Calculated properties

According to PET-OMat-S+D3(BJ) (machine-learned potential), AgAuTe (Cmcm) (remark: doubtful: it relaxed to a cell whose proportions differ from the given one's by over 8%) has a mean atomic volume of 23.9 A^3/atom. At the HSE06@PBE level, kalsilite (KAlSiO4) (P63) (-3% biaxial strain in the (11-20) plane, other dimensions held) shows a computed minimum vertical band gap of 6.539 eV. According to PET-OMAD-S (machine-learned potential), GeSb2Te4 (R-3m, No. 166) (+1% biaxial strain in the (10-10) plane) has a mean atomic volume of 28.9 A^3/atom. According to SCAN, ScGaSb2 (P3m1, No. 156) (remark: doubtful) has a hole effective mass (harmonic mean over directions) of 0.200 m_e. According to PW91, a 2D sheet of CuAlTe2 has an electron effective mass m* of 0.20 m_e. At the DFT-LDA level, Ge2SbScTe5 (P3m1, No. 156) shows a hole effective mass (harmonic mean over directions) of 0.110 m_e. At the DFT-LDA level, MoReTe4 (Cm, No. 8) (+0.75% shear strain between [010] and [100]) shows a DOS within ~0.2 eV of E_F of 0.444 states/eV per atom. At the DFT (PBE) level, Hg4Sb (R-3m) (on the lattice of Hg4As) shows a DOS within ~0.2 eV of E_F of 0.448 states/eV per atom. According to AM05, TaWTiN3 (P-62c, No. 190) has a DOS within ~0.4 eV of E_F of 0.142 states/eV per atom. At the PET-OMat-S (machine-learned potential) level, CuInSTe (I212121, No. 24) shows an E_form of -0.35 eV per atom. According to PBE+D3(BJ), V2WMoS8 (P-6m2, No. 187) (+2% uniaxial strain along [1-100], other dimensions held) has a mean distance to the closest neighbouring atom of 2.375 angstrom, a d_min(S–first shell) of 2.347 angstrom and a longest S–neighbour distance in the first coordination sphere of 2.420 angstrom. At the DFT (PBEsol) level, PbSnNb2O6 (P4/mmm, No. 123) (+1.6% biaxial strain in the (100) plane) shows a cell length c of 8.179 angstrom, a crystallographic density D_x of 7.548 g cm⁻³, a mean distance to the closest neighbouring atom of 2.188 angstrom, a d_min(Sn–first shell) of 2.854 angstrom, a longest Sn–neighbour distance in the first coordination sphere of 2.892 angstrom and an ε_zz (z normal to the (100) plane) of -0.990 %.